Crystal; Symmetry; Method; Result
LaPd3P; Aea2; r2SCAN; "electron occupation of the 3p subshell per phosphorus atom 3.7; centroid of the occupied P 3p PDOS (EF = 0) -4.46 eV"
Ba3Rh2In2; No. 57; r2SCAN; "electron occupation of the 5p subshell per indium atom 2.5; centroid of the occupied In 5p PDOS (EF = 0) -1.61 eV"